CaTi2O4 (Cmcm), double counting: following, bands: pbesol, kelvin: 600
functional: PBEsol+DMFT at 600 K
proportion of the DMFT states at the poorer bandgap edge belonging to one kind of magnetic ion: 0.00 %

Be2SiON2 (Pmc2_1)
functional: r2SCAN meta-GGA
crystal density: 3.17 g/cm3
energy above the convex hull of competing phases: 26 meV atom⁻¹
cohesive energy (E_coh): 6.01 eV per atom

Ti3NbP5 (P3m1)
functional: r2SCAN+rVV10
energy above the convex hull of competing phases: 39 meV atom⁻¹
cohesive energy (E_coh): 5.48 eV per atom
electronic density of states at the Fermi level N(E_F): 0.33 per eV per atom

HgBe4Se5 (Cc)
functional: r2SCAN+rVV10
enthalpy of formation: -0.76 eV per atom